DFT results

Within r2SCAN+rVV10, the etch step (*O)3SiF + CHF3(g) → (*O)2SiF2 + *OCHF2 (CHF3 breaking the Si-O back bond) on amorphous SiO2 with an areal fluorine density of 4.1 atoms/nm² (at the Si atom initially bonded to one F (1.56 Å) and three O (1.61, 1.62, 1.64 Å), 1.64 Å bond cleaved, 1.45 nm² surface cell) (remark: one patch of a glass that a learned potential made; one site of one small amorphous model; the surface is metastable, as it has a lower form) is found to have a Si-F distance at the transition state (a bond that the reaction forms) of 1.69 Å, a O-C distance at the transition state (a bond that the reaction forms) of 2.38 Å, a fluorine–carbon separation in the transition state for the bond that breaks of 2.32 Å, a silicon–oxygen separation in the transition state for the bond that breaks of 1.76 Å and a lower bound on the wavenumber of the unstable (imaginary) mode at the TS of 220 1/cm.